## SnBiSbS4 in R3m
DFT-LDA results
remark: without LO-TO splitting
highest Γ-point phonon frequency: 266 cm^-1

## FeCoNi in I4mm
MACE-MPA-0 (machine-learned potential) results
volume per atom: 11.3 Å³/atom